Calculated properties

r2SCAN+rVV10//rev-vdW-DF2 run on reaction Al(CH3CH(CH2)CH3)2(Cp)* → Al(CH3CH(CH2)CH3)(Cp)* + CH3CH(CH2)CH3* on Al-terminated θ-CuAl2(001) (remark: the same calculation in rev-vdW-DF2 missed its lab check) finished: transition-state energy relative to the adsorbed reactant = 0.44 eV, transition-state energy relative to the gas-phase reactant = -0.85 eV
rev-vdW-DF2 run on the reaction SiCl2F* → SiClF* + Cl* on Ni-terminated δ-Ni2Si(100) (axes b < a < c) (remark: this method missed its lab check; only an estimate, as no saddle converged) finished: transition-state energy relative to the adsorbed reactant = 0.27 eV
rev-vdW-DF2 run on ZnF* → Zn* + F* on Ir(111) (remark: this method missed its lab check) finished: transition-state energy relative to the adsorbed reactant = 0.79 eV
rev-vdW-DF2 run on H-transfer step from adsorbed CH3CCHC to the Ru(10-15) surface, CH3CCHC* → CH2CCHC* + H* (remark: this method missed its lab check) finished: transition-state energy relative to the adsorbed reactant = 0.46 eV
r2SCAN+rVV10//rev-vdW-DF2 run on reaction iPr-amd* → CH3CH(CH3)NCCH3* + CH3CH(CH3)N* on Ni/Si-terminated NiSi(111), iPr-amd: N,N'-diisopropylacetamidinate (remark: the same calculation in rev-vdW-DF2 missed its lab check) finished: transition-state energy relative to the adsorbed reactant = 0.49 eV
r2SCAN+rVV10//rev-vdW-DF2 run on the reaction Rh(Me-amd)(CO)2* → Rh(CO)2* + Me-amd* on Rh(111), Me-amd: N,N'-dimethylacetamidinate (remark: the same calculation in rev-vdW-DF2 missed its lab check; the slab's lower magnetic state isn't used) finished: transition-state energy relative to the adsorbed reactant = 0.30 eV, transition-state energy relative to the gas-phase reactant = -3.93 eV
r2SCAN+rVV10//rev-vdW-DF2 run on surface reaction SiBr2Cl(ads) → SiBr2(ads) + Cl(ads) on C49-TiSi2(021) with Si termination (lattice parameters a < c < b) (remark: the same calculation in rev-vdW-DF2 missed its lab check; the saddle has no imaginary mode on a rigid slab; the barrier may be too low, as DFT didn't follow the whole path) finished: transition-state energy relative to the adsorbed reactant = 0.54 eV
r2SCAN+rVV10//rev-vdW-DF2 run on the reaction (CH3)3CN* → CH3C(CH2)(CH3)N* + H* on Mo/Si-terminated tetragonal MoSi2(110) (remark: the same calculation in rev-vdW-DF2 missed its lab check) finished: transition-state energy relative to the adsorbed reactant = 1.22 eV
rev-vdW-DF2 run on dissociation of Mo(NH3)(CO)5* into Mo(NH3)(CO)4* and CO* on Mo/N-terminated β-Mo2N(001) (remark: this method missed its lab check; an earlier saddle may be higher; the saddle is mainly another motion than the bond's breaking) finished: transition-state energy relative to the adsorbed reactant = 0.49 eV
optB88-vdW//rev-vdW-DF2 run on surface decomposition of CH3CH2CH2* to CH3CH2CH* + H* on the Al termination of Al3Ta(110) (remark: the same calculation in rev-vdW-DF2 missed its lab check) finished: transition-state energy relative to the adsorbed reactant = 1.67 eV
RPBE//rev-vdW-DF2 run on the reaction AlH3Cl* → AlH2Cl* + H* on Al/Co-terminated CoAl(110) (remark: the barrier may be too low, as DFT didn't follow the whole path) finished: transition-state energy relative to the adsorbed reactant = 0.04 eV
RPBE//rev-vdW-DF2 run on Al(CH2CHCH2)Cl* dissociation into AlCl* and CH2CHCH2* on the Al/Ir-terminated IrAl(110) surface finished: transition-state energy relative to the adsorbed reactant = 0.39 eV
optB88-vdW//rev-vdW-DF2 run on dissociation of adsorbed Mo(cyclo[CCHCHCHCH])(CH2CHCH2)(CO)2 into Mo(CH2CHCH2)(CO)2* and cyclo[CCHCHCHCH]* on Mo(321) (remark: the same calculation in rev-vdW-DF2 missed its lab check; the saddle has no imaginary mode on a rigid slab) finished: transition-state energy relative to the adsorbed reactant = 0.42 eV
rev-vdW-DF2 run on reaction SiI3CH2CHCH2* → CH2CHCH2* + SiI3* on Si-terminated MnP-type RhSi(011) (axes b < a < c) (remark: this method missed its lab check; a reactant or product has no intact minimum) finished: transition-state energy relative to the adsorbed reactant = 0.88 eV, transition-state energy relative to the gas-phase reactant = -0.61 eV
rev-vdW-DF2 run on breakdown of CH3C already adsorbed on platinum (111) into CH3* and adsorbed C (remark: this method missed its lab check) finished: transition-state energy relative to the adsorbed reactant = 1.80 eV
optB88-vdW//rev-vdW-DF2 run on the reaction CH3O* → HCHO* + H* on Si-terminated HfSi(210) (axes b < c < a) (remark: the same calculation in rev-vdW-DF2 missed its lab check) finished: transition-state energy relative to the adsorbed reactant = 1.49 eV
optB88-vdW//rev-vdW-DF2 run on surface reaction SiBr2Cl2(a) → SiBr2Cl(a) + Cl(a) on the Si termination of TiSi(210) (unit cell axes b < c < a) (remark: the same calculation in rev-vdW-DF2 missed its lab check; only an estimate, as no saddle converged) finished: transition-state energy relative to the adsorbed reactant = 0.31 eV, transition-state energy relative to the gas-phase reactant = -0.50 eV
optB88-vdW//rev-vdW-DF2 run on surface step SiCl2I2(ads) → SiCl2I(ads) + I(ads) on CsCl-structured RuSi(110) with mixed Ru/Si termination (remark: the same calculation in rev-vdW-DF2 missed its lab check; it probably has a faster way to split) finished: transition-state energy relative to the adsorbed reactant = 0.10 eV, transition-state energy relative to the gas-phase reactant = -0.99 eV
optB88-vdW//rev-vdW-DF2 run on dissociation of adsorbed Si2H6 into 2 adsorbed SiH3 on the Co/Si-terminated CoSi(100) surface (remark: the same calculation in rev-vdW-DF2 missed its lab check; it probably has a faster way to split) finished: transition-state energy relative to the adsorbed reactant = 0.49 eV, transition-state energy relative to the gas-phase reactant = -1.56 eV
optB88-vdW//rev-vdW-DF2 run on SiIN(CH3)2* → N(CH3)2* + SiI* on the Si-terminated ZrSi2(021) surface (c < a < b) (remark: the same calculation in rev-vdW-DF2 missed its lab check) finished: transition-state energy relative to the adsorbed reactant = 0.43 eV
rev-vdW-DF2 run on surface decomposition of SiClI* to SiCl* + I* on the Si termination of tetragonal-phase WSi2(112) (remark: this method missed its lab check; the saddle is mainly another motion than the bond's breaking) finished: transition-state energy relative to the adsorbed reactant = 0.06 eV
optB88-vdW//rev-vdW-DF2 run on reaction NiCp(NO)* → Ni(Cp)* + NO* on Al/Ni-terminated NiAl(110) (remark: the same calculation in rev-vdW-DF2 missed its lab check) finished: transition-state energy relative to the adsorbed reactant = 0.61 eV, transition-state energy relative to the gas-phase reactant = -1.62 eV
RPBE//rev-vdW-DF2 run on H-transfer step from adsorbed SiH4 to the Cu(111) surface, SiH4* → SiH3* + H* (remark: the reactant is unbound in this method, so this means little) finished: transition-state energy relative to the adsorbed reactant = 0.04 eV
r2SCAN+rVV10//rev-vdW-DF2 run on CH3NH* → CH3* + NH* step on the Al-terminated (110) facet of γ-TiAl (remark: the same calculation in rev-vdW-DF2 missed its lab check; the slab's lower magnetic state isn't used) finished: transition-state energy relative to the adsorbed reactant = 1.81 eV